## Ti₂HfSe₆ (P3̄1m, trigonal)
rVV10 results
calculated electronic band gap: 0.0 eV

## AlGa₂InSb₄ (P3m1, trigonal)
PBEsol results
calculated electronic band gap: 0.0 eV

## Al₂CO (I4̄2d, tetragonal)
HSE06 results
calculated electronic band gap: 2.9 eV

## SiMoO₅ (C2/c, monoclinic)
r²SCAN+D3(BJ) results
calculated electronic band gap: 2.1 eV

## MnNi2Ga (Fm-3m)
N12 results
calculated electronic band gap: 0.0 eV
observed: MnNi2Ga (phase not stated): band gap = 0 eV (metallic, no gap)

## Mg₂SiSe₄ (I4̄2m, tetragonal)
HSEsol+SOC results
calculated electronic band gap: 3.6 eV

## Zn₂SrBa₃As₂Sb₂ (Pm, monoclinic)
evGW@r²SCAN results
calculated electronic band gap: 1.1 eV

## TiSiC₂ (R3m, rhombohedral), -0.5% [0001] uniaxial strain
sX-LDA results
calculated electronic band gap: 1.8 eV